When LaMgPt2 [R-3m] is calculated with r2SCAN, the bulk modulus B is 94 GPa.

When LaCrAl5 [P4/mmm] is calculated with r2SCAN, the bulk modulus B is 71 GPa.

When VFe2Co [P4/mmm] is calculated with r2SCAN, the bulk modulus B is 160 GPa.

We ran r2SCAN on Sc5ZrRu6 [Immm] and found that its bulk modulus B is 159 GPa.

When C6H14CuN4O12 [P-1] is calculated with r²SCAN+rVV10, the bulk modulus B is 25 GPa.

We ran r²SCAN+rVV10 on Au2SCl2 [P-1] and found that its bulk modulus B is 31 GPa.

We ran r2SCAN on CaZn3Al2 [Cmcm] and found that its bulk modulus B is 65 GPa.

We ran r2SCAN on Ta2O5 [Pmmn] and found that its bulk modulus B is 215 GPa.

When SrMnAl11 [C2/m] is calculated with r2SCAN, the bulk modulus B is 72 GPa.

When NiFeN [P4/mmm] is calculated with r2SCAN, the bulk modulus B is 199 GPa.

We ran r2SCAN on YPt5Al [P4/mmm] and found that its bulk modulus B is 183 GPa.

We ran r2SCAN on BiScSbO6 [P-31c] and found that its bulk modulus B is 148 GPa.

We ran r2SCAN on Fe3Te4 [R-3] and found that its bulk modulus B is 35 GPa.

We ran r2SCAN on GdRhSi [Pnma] and found that its bulk modulus B is 121 GPa.

We ran r2SCAN on Zr7Ir3 [P63mc] and found that its bulk modulus B is 123 GPa.

When Ti3Ta3Pt2 [Pmm2] is calculated with r2SCAN, the bulk modulus B is 207 GPa.